| formula | space group | method | result |
|---|---|---|---|
| (120) orthorhombic ordered AgIn0.5Al0.5Te2 surface | No. 31 | DFT (r2SCAN) | E_surf 0.24 J/m² |
| Li2La2Pr4Ga | Amm2 | DFT (r2SCAN) | mean atomic volume 32.2 Å^3/atom |